Computed values

DD-RSH-CAM predicts that interstitial Pt in zinc-blende GaP (F-43m) has a r_min(Pt–P), charge state q = +2 of 2.32 Å, a r_min(Pt–P), charge state q = +1 of 2.30 Å and a r_min(Pt–P), charge state q = 0 of 2.34 Å.

RPBE predicts that Ag occupying a Cu site at the coincidence-site-lattice Σ5 (310)[001] symmetric tilt boundary in θ-CuAl2 (A = 0.91 nm² per solute) (remark: not checked against measurements) has a segregation energy at the most stable site, relative to a substitutional site in bulk CuAl2 (negative = favorable segregation) of -0.07 eV.

r²SCAN gives an O atom (of a hydroxyl; neighbours In at 2.19 Å (which has 5 O), In at 2.21 Å (6 O); H at 0.972 Å; 0.97 Å from the defect) at interstitial H (charge +1; as a hydroxyl; nearest metals In at 2.4 Å, In at 2.6 Å, Ga at 2.8 Å, In at 2.8 Å and In at 3.0 Å) in amorphous InGaO_x (In/Ga = 3/1) (remark: such values missed their lab check; a learned potential made the glass; includes a lasting rearrangement of the glass) a ¹⁷O C_Q of -5.49 MHz and a ηQ of 0.59.

PBEsol predicts that the band of the symmetric Si-Cl stretch of Cl bonded to Si (mixed with the motion of the slab's own bonds; skeletal bend at Al bonded to six O; one mode per cell) at the reacting site after the step O-H* + Si(nPr)Cl3 → O-Si(nPr)Cl2* + HCl on hydroxylated alpha-Al2O3 (0001) carrying 15.3 × 10¹⁴ bridging OH/cm² (computational cell 1.4 nm² in area) (remark: the product may have lower forms) has a mean length of the bonds involved in the stretch of 2.111 Å.

transition-state theory with Eckart tunneling on ωB97M-V//ωB97X-D3(BJ) predicts that the gas-phase oxidative addition Rh(EtCp)(CO) + CH3OH → RhH(CH3O)(EtCp)(CO) (remark: this method missed its lab check on rates; may be far slower at low pressure) has a base-10 logarithm of the high-pressure-limit probability of reaction per collision at 100 °C of -7.3, a base-10 logarithm of the high-pressure-limit probability of reaction per collision at 200 °C of -7.1, a base-10 logarithm of the high-pressure-limit probability of reaction per collision at 300 °C of -6.9 and a base-10 logarithm of the high-pressure-limit probability of reaction per collision at 400 °C of -6.8.

RPBE on r2SCAN geometries predicts that Cr on Zr's site in ZrB2 (P6/mmm) (remark: not checked against measurements; may not be converged with the cell's size) has a solution energy of Cr relative to bulk Cr and bulk Zr of 3.23 eV.

HSE06 predicts that a Li interstitial next to an Al dopant on a Hf site (Li_i–Al_Hf) in monoclinic HfO2 (charge +1, spin 1/2, about C1 symmetry, nucleus: Li with 5 O at 1.88 to 2.08 Å, 1 Al at 2.41 Å and 2 Hf at 2.76 to 2.84 Å, part of the defect, 1.92 Å from the atom with the most spin) has a ⁷Li A-tensor eigenvalue with the smallest absolute value of 1.50 MHz, an A(⁷Li) principal value (middle in magnitude) of -3.84 MHz and an A(⁷Li) principal value (largest in magnitude) of -5.12 MHz.

transition-state theory on r2SCAN+rVV10 gives a single Ta adatom at a triangular-microfacet step edge (B step) on the (111) face of Pd (remark: this method missed its lab check on barriers; the adatom is metastable, as it's lower once it enters or rearranges the surface; the slab's magnetism may be an artefact; the prefactor is assumed, and may be tenfold off) a periphery-diffusion hopping rate per path along the foot of the step at 25 °C of 2.4e+06 s⁻¹, a periphery-diffusion hopping rate per path along the foot of the step at 100 °C of 5.9e+07 s⁻¹, a periphery-diffusion hopping rate per path along the foot of the step at 250 °C of 2.4e+09 s⁻¹ and a periphery-diffusion hopping rate per path along the foot of the step at 400 °C of 2e+10 s⁻¹.